Simulation summary

| formula | space group | case | measured | theory | a-axis lattice constant [Å] | unit cell dimension c [Å] | mass density [g cm⁻³] | mean nearest-neighbor separation [Å] | shortest Sn nearest-neighbour distance [Å] | maximum first-shell bond length around tin [Å] |
|---|---|---|---|---|---|---|---|---|---|---|
| 2H-SnS<sub>2</sub> | P-3m1 | -0.8% (0001) biaxial strain | unstrained SnS2 (P-3m1): density = 4.47 g/cm³; unstrained SnS2 (berndtite C6, P-3m1): a = 3.639, c = 5.868 Å | PBE+D3(BJ) | 3.638 | 5.840 | 4.536 | 2.574 | 2.574 | 2.574 |